Q: What does ωB97X-D3(BJ) give for gaseous BaH⁻ (singlet, anion of: barium monohydride)?
A: The Hirshfeld charge of the barium atom is -0.59 e and the Hirshfeld charge of the hydrogen atom is -0.41 e.

Task: estimate the ωB97X-D3(BJ) result for gaseous BaI2 (name: barium diiodide).
Answer: Hirshfeld charge of the barium atom 0.85 e and net charge on each I atom from Hirshfeld population analysis -0.43 e

Q: What does ωB97X-D3(BJ) give for gaseous BaMe2⁺ (doublet, cation of: dimethylbarium)?
A: The Hirshfeld charge of the barium atom is 1.18 e, the least positive methyl ligand charge (Hirshfeld) is -0.35 e, the highest Hirshfeld charge on any one methyl ligand is 0.17 e, the Hirshfeld spin population ρ_spin(Ba) is 0.10, the lowest net spin N_α − N_β on one Me ligand (Hirshfeld partitioning) is 0.00 and the highest spin population of a single coordinated methyl group from Hirshfeld analysis is 0.90.

Q: What does ωB97X-D3(BJ) give for gaseous BaCl⁺ (singlet, cation of: barium monochloride)?
A: The Hirshfeld charge of the barium atom is 1.34 e and the Hirshfeld charge of the chlorine atom is -0.34 e.